Simulation summary

HfSn on c-BN(001) by r2SCAN meta-GGA -> interfacial energy 2.82 J m⁻²
Pmc21 ScAlN2(110) [wurtzite (10-10)] grown on F-43m BAs(110) by r2SCAN+rVV10 with HSE06 band edges -> barrier height for holes going from ScAlN2 to BAs -2.68 eV, barrier height for electrons going from BAs to ScAlN2 -0.22 eV
Fm-3m RbBr(110)/F-43m SiGe(110) by r2SCAN+rVV10 -> interface separation energy 0.27 J m⁻², minimum atom–atom distance between film and substrate 2.40 Å, interface dipole potential step ΔV -2.22 eV
Pm-3m FeCo(110)/P31c Si3N4(10-10) by r2SCAN+rVV10 -> minimum atom–atom distance between film and substrate 1.95 Å, interface dipole potential step ΔV 0.32 eV
Pca21 HfO2(210) on Fm-3m Al(111) by r2SCAN+rVV10 (remark: this method missed its lab check) -> ion-clamped dielectric constant of the film perpendicular to its plane 4.70
Fm-3m Au(100) on I4/mmm Ca4P2O(001) by r2SCAN+rVV10 with HSE06 band edges (remark: this method failed a lab check: a barrier's change between two metals on one substrate) -> E_c − E_F at the interface 0.84 eV, E_F − E_v at the interface 1.19 eV
Cmcm SnSe(010) on Pnma CuSbS2(001) by r2SCAN+rVV10 with HSE06 band edges -> barrier height for holes going from SnSe to CuSbS2 0.45 eV, barrier height for electrons going from CuSbS2 to SnSe -0.70 eV
Fdd2 PdF4(010) grown on P-4m2 Si3Ge(210) [diamond structure (310)] by r2SCAN+rVV10 with HSE06 band edges -> barrier height for holes going from PdF4 to Si3Ge -2.20 eV, barrier height for electrons going from Si3Ge to PdF4 -0.07 eV
a-SiO2/largely crystalline HfO2 with a dipole layer of V oxide dosed at 3.6×10¹⁴ cations cm⁻² by r2SCAN with HSE06's opening (remark: a learned potential made the glass; this method failed its lab check) -> calculated energy gap of the slab 3.191 eV
amorphous SiO2/largely crystalline HfO2 with a layer of Cs-Ga oxide containing 75% Cs and 25% Ga by r2SCAN meta-GGA (remark: a learned potential made the glass) -> added stack thickness Δt 3.468 Å, excess energy per cation over the crystalline oxide -1.354 eV
Pnma CaMnO3(100) on P2/c InTaO4(110) by r2SCAN+rVV10 with HSE06 band edges -> barrier height for holes going from CaMnO3 to InTaO4 0.37 eV, barrier height for electrons going from InTaO4 to CaMnO3 -3.08 eV
P63/mmc Dy(10-11)/Pmc21 InGaN2(010) [wurtzite (10-10)] by r2SCAN+rVV10 -> minimum atom–atom distance between film and substrate 2.32 Å, interface dipole potential step ΔV -0.65 eV